DFT results

Crystal; Symmetry; Case; Theory; Remark; Result
alpha-quartz SiO2; P3221; Ge on Si's site next to a vacancy of O, charge -1, spin 1/2, about C1 symmetry, nucleus: O with 2 Si at 1.60 to 1.65 Å, 3.67 Å from the atom with the most spin; r2SCAN on HSE06 geometries; "a lower, rearranged state exists; in a test radical the isotropic part was over 25% off the all-electron value"; "¹⁷O Fermi contact term -37.6 MHz; ¹⁷O dipolar hyperfine coupling T (A∥ = a_iso + 2T) -3.83 MHz"
amorphous InGaO_x (In/Ga = 1/1); -; "O atom (bonded to 3 Ga; 3.58 Å from the defect) at interstitial H (charge +1; as a hydroxyl; nearest metals In at 2.7 Å, In at 2.7 Å, Ga at 2.8 Å, In at 2.8 Å and In at 2.9 Å)"; LAK on r2SCAN geometries; "such values missed their lab check; a learned potential made the glass; includes a lasting rearrangement of the glass"; electric quadrupole coupling constant C_Q of the O-17 nucleus 5.62 MHz